DFT results

Q: What does DFT (r2SCAN) give for the Be_N defect in Ti2AlN (space group P6_3/mmc)?
A: The Be Bader charge is -0.78 e, the local magnetic moment on Be is 0 μB, the Ω_rel is 10.3 Å³ and the d_min(Be-Ti) is 2.19 Å.

Q: What does DFT (r2SCAN) give for the Be_i defect in CoSi2 (space group Fm-3m)?
A: The Be Bader charge is 1.66 e, the local magnetic moment on Be is 0 μB, the Ω_rel is 2.7 Å³, the d_min(Be-Si) is 2.40 Å and the d_min(Be-Co) is 2.59 Å.